DFT results

An N atom (in a molecule with no bond to the surface; bonded to H, C and N; donating an H bond to O) of intact adsorbed 1,2,4-triazole on Si(100)-2×1 surface saturated with H–Si–Si–OH dimers, all oriented the same way within a row (areal coverage of 0.85 per square nanometer) was studied in r2SCAN ΔSCF on r2SCAN+rVV10 geometries (remark: not checked against measurements; the surface is metastable, as it has a lower form), where its core-level N 1s binding-energy shift (relative to N bonded to H, C and N in gaseous triazole) equals -1.73 eV, its initial-state part of the N 1s shift (relative to N bonded to H, C and N in gaseous triazole) equals -0.21 eV and its final-state (screening) part of the N 1s shift (relative to N bonded to H, C and N in gaseous triazole) equals -1.52 eV.
Within PBEsol ΔSCF on r2SCAN+rVV10 geometries, an N atom (bonded to 2 C and Zr; one of 2 alike) of intact adsorbed Zr(NMe2)4 on bare monoclinic HfO2(-111) (coverage 0.76 per nm²) (remark: not checked against measurements) is found to have a N 1s core-level shift relative to N bonded to 2 C and Zr in gas-phase Zr(NMe2)4 of -0.37 eV.
Within HSE06 ΔSCF on r2SCAN+rVV10 geometries, an N atom (in C11H24N3Zr; bonded to H, 2 C and Zr; donating an H bond to O) of reacted ZrCp(NMe2)3 (turned into C11H24N3Zr (with H from the slab, on O)) on amorphous SiO2 with 4.1 OH per nm² (coverage 0.69 per nm²) (remark: not checked against measurements; one small patch, and a learned potential made the glass; the surface is metastable, as it has a lower form; other products may be lower) is found to have a N 1s CLS relative to gas-phase ZrCp(NMe2)3 reference (N bonded to 2 C and Zr, mean over 3 atoms) of 2.05 eV.